Calculated properties

Formula & Case & Theory & Remark & Result \\
\hline
an intermediate of the gas-phase ligand exchange Al(CH3CH(CH3)O)(CH3)2 + AlH3 → AlH(CH3)2 + AlH2(CH3CH(CH3)O) & singlet, with both the old and the new bonds & PBE0-D3(BJ)//ωB97X-D3(BJ) & not checked against measurements & enthalpy at 298 K relative to the separated reactants -195.5 kJ/mol \\
bimolecular gas-phase abstraction step CH$_3$ + SiCl$_4$ → CH$_3$Cl + SiCl$_3$ & - & ωB97M-V//ωB97X-D3(BJ) & - & Eckart tunneling factor at the highest transition state (100 °C) 1.1; Eckart tunneling factor at the highest transition state (200 °C) 1.1; Eckart tunneling factor at the highest transition state (300 °C) 1; Eckart tunneling factor at the highest transition state (400 °C) 1 \\
interstitial H near the interface of SiO2 on the polar faces of 4H-SiC & 7.0 Å into the 4H-SiC from interface 2, the C face, (000-1), of 4H-SiC against SiO2, bonded to 1 C + 1 Si at charge +1, bonded to 4 Si at charge -1 & DFT-r2SCAN & one site in one model; shallow levels aren't counted & stable charge with the Fermi level at the VBM of 4H-SiC 1 e; stable charge with the Fermi level at the CBM of 4H-SiC -1 e \\
low-density a-InGaZnO$_4$ model with ρ = 5.53 g·cm⁻³ & Zn atom (bonded to 4 O; 3.04 Å from the defect) at an O vacancy holding one H (charge -1; as H on metal; the missing O was bonded to 2 In and 1 Ga; nearest metals Ga at 2.0 Å, In at 2.6 Å, In at 2.9 Å, Ga at 2.9 Å and Zn at 3.3 Å) & DFT-r2SCAN & such values missed their lab check; a learned potential made the glass; metals trap two of the electrons, and in HSE06 such forms are almost never as stable as charge +1 & quadrupole coupling C_Q of ⁶⁷Zn 21.3 MHz; field-gradient asymmetry η 0.32 \\